First-principles data

otherwise H-covered GaN(000-1), reaction C2H5* → C2H5(g) (desorption of a radical) at a surface N atom, H on three top atoms in four, a neighbouring N bears H, 1.05 nm² cell by r2SCAN+rVV10 → length of the N-C bond before it breaks 1.49 Å